DFT results

Q: What does LAK give for an extra O atom at an interstitial site in an m-HfO2(010) stack between TiN(001) electrodes that already holds 3.7 more O per nm² (monoclinic HfO2 side of interface 1, 6.9 Å from the outer electrode plane, sheet density 9.4×10¹³ cm⁻²) (remark: one site in one model; the defect moves or rebonds away from this site)?
A: The defect charge state in electronic equilibrium with the electrode is -2 e, the number of electrons transferred from the defect to the electrode (Bader) is -0.85 and the Bader charge on O is -1.34 e.